Calculated properties

| formula | case | theory | result |
|---|---|---|---|
| Ru(acac)2(CO)2 adsorbed on Ru(0001) precovered with 5.7 NH per nm² | 1.59 nm² cell, acac: acetylacetonate | rev-vdW-DF2 | longest Ru-C bond length within the adsorbate 2.11 Å |
| Ru(chd)(CO)3 adsorbed on Ru/Si-terminated CsCl-type RuSi(110) | chd: 1,3-cyclohexadiene | rev-vdW-DF2 | longest Ru-C bond length within the adsorbate 2.24 Å; longest C-C bond length within the adsorbate 1.53 Å; C-O bond length within the adsorbate 1.15 Å |